First-principles data

formula, space group, case, theory, computed minimum vertical band gap [eV], measured
orthorhombic MgCdH3F, Amm2, on the lattice of MgHgH3F, HSE06+D3(BJ), 3.404, -
wurtzite zinc oxide, P63mc, +1.5% biaxial strain in the (0001) plane, GLLB-SC, 2.248, unstrained ZnO (P63mc): band gap 3.4 eV (0 K)
orthorhombic AlGaB2N4, Amm2, -2% uniaxial strain along [001], HSE06@PBE, 4.447, -
trigonal CaCd2As2, P-3m1, -0.5% biaxial strain in the (0001) plane, HSE06@PBE, 0.828, -
rhombohedral TiSn3Se8, R-3m, -, HSEsol, 0.558, -
zincblende zinc sulfide, -, -, HSE06@PBE, 3.392, "band gap 3.68 eV (zinc blende, direct, bulk)"
rhombohedral lithium bismuthate, R3c, -, PBE, 0.907, LiBiO3 (Pccn): optical gap 1.8 eV (diffuse reflectance)
tetragonal RbCuO, I4/mmm, -, PBE+D3(BJ), 1.243, -
rhombohedral NaNbSe3, R3c, -, PBE, 0.815, -
monoclinic In2GaAlO6, Cm, -1% biaxial strain in the (001) plane, LDA, 1.419, -
orthorhombic PbCP2H5I3, Amm2, -, PBEsol, 1.228, -
SnPtSe4, -, "sheet, +0.5% biaxial strain in its plane", HSE06@PBE, 1.881, -